First-principles data

- PbGa2H2 [P-3m1, no. 164]: GGA-PBEsol DOS near E_F (about ±0.2 eV) 0.141 states/eV per atom
- Cu3In4 [I4/mmm, no. 139], -1.5% biaxial strain in the (100) plane: GGA-PBEsol DOS near E_F (about ±0.2 eV) 0.347 states/eV per atom, strain energy 0.809 meV per atom, direction-averaged in-plane stress σ_ip (positive for tension) -0.664 GPa
- fcc Ir: MS2 DOS near E_F (about ±0.2 eV) 0.864 states/eV per atom, average v_F 8.172 10⁵ m/s
- Sr2TiMnO6 [P4/mmm, no. 123]: GGA-PBE (remark: not the ground state; doubtful) DOS near E_F (about ±0.2 eV) 0.074 states/eV per atom, spin polarization around the Fermi energy 95.30 %
- TaN [P-6m2], on the lattice of WN: PW91 DOS near E_F (about ±0.2 eV) 0.032 states/eV per atom
- TaOsAgZn [P4mm, no. 99], at 8 GPa: WC DOS near E_F (about ±0.2 eV) 0.513 states/eV per atom, average v_F 3.949 10⁵ m/s
- Ge5Si3C2 [R3m], +3% biaxial strain in the (0001) plane: GGA-PBEsol DOS near E_F (about ±0.2 eV) 0.099 states/eV per atom, direction-averaged in-plane stress σ_ip (positive for tension) 4.893 GPa
- V3Sb2 [R-3m]: GGA-PBEsol DOS near E_F (about ±0.2 eV) 0.852 states/eV per atom
- TiHfSiGe [Pmmm, no. 47], on the lattice of TiNbSiGe: GGA-PBE DOS near E_F (about ±0.2 eV) 0.556 states/eV per atom
- FeCo2Ni4Au [Pmm2, no. 25], +2% biaxial strain in the (100) plane, other dimensions held: GGA-PBE DOS near E_F (about ±0.2 eV) 1.043 states/eV per atom, spin polarization around the Fermi energy -68.82 %, highest spin magnetic moment among all atomic sites 2.739 μB
- Nb2CN [Imm2, no. 44]: r2SCAN meta-GGA DOS near E_F (about ±0.2 eV) 0.500 states/eV per atom, average v_F 3.516 10⁵ m/s
- SrFe2P2 [I4/mmm, no. 139]: DFT-LDA DOS near E_F (about ±0.2 eV) 0.470 states/eV per atom